Zr4N4AtI3 (Pmm2) by rev-vdW-DF2 → energy per atom referenced to the Fmm2 atomic arrangement 0.163 meV atom⁻¹
Cu2HgGeSe2Te2 (#1) by SG4 (remark: doubtful: it includes the strain energy of another functional's geometry) → energy per atom referenced to the Fmm2 atomic arrangement -2.968 meV atom⁻¹
Na4C4P3N (#25) by r2SCAN → energy per atom referenced to the Fmm2 atomic arrangement -14.51 meV atom⁻¹
AgHg2InSe2S2 (P1) by r2SCAN → energy per atom referenced to the Fmm2 atomic arrangement -0.552 meV atom⁻¹
Ag2CdSiSe2Te2 (#7) by vdW-DF-cx (remark: doubtful: it includes the strain energy of another functional's geometry) → energy per atom referenced to the Fmm2 atomic arrangement -8.546 meV atom⁻¹
Cr3FeCo4 (#11) by SG4 (remark: doubtful: it includes the strain energy of another functional's geometry) → energy per atom referenced to the Fmm2 atomic arrangement 0.622 meV atom⁻¹
Mg2Pt4AlGa3 (C2/c) by BEEF-vdW (remark: doubtful: it includes the strain energy of another functional's geometry) → energy per atom referenced to the Fmm2 atomic arrangement -0.555 meV atom⁻¹
Ag2GeSiTe4 (#5) by MACE-MPA-0 (machine-learned potential) (remark: doubtful: a label or description may not fit the structure that was computed) → energy per atom referenced to the Fmm2 atomic arrangement 9.608 meV atom⁻¹
Pb2SeS3 (#28) by revPBE0 (remark: doubtful: it includes the strain energy of another functional's geometry) → energy per atom referenced to the Fmm2 atomic arrangement -0.444 meV atom⁻¹
Zr2Ti2Si3GeTe4 (#6) by HSE06 (remark: doubtful: it includes the strain energy of another functional's geometry) → energy per atom referenced to the Fmm2 atomic arrangement 5.155 meV atom⁻¹
In2Ga2Te3S (#65) by LDA (remark: doubtful: it includes the strain energy of another functional's geometry) → energy per atom referenced to the Fmm2 atomic arrangement -1.826 meV atom⁻¹
Ag2HgGeO4 (#5) by r2SCAN → energy per atom referenced to the Fmm2 atomic arrangement -12.11 meV atom⁻¹